Q: What does LDA (VWN) give for tetragonal CsCaP in P4/nmm, no. 129?
A: The mh* (harmonic average over directions) is 1.073 m_e.

Task: estimate the LDA result for monoclinic C₁₀H₂F₂O₂S₂ in C2/c, no. 15.
Answer: mh* (harmonic average over directions) 4.867 m_e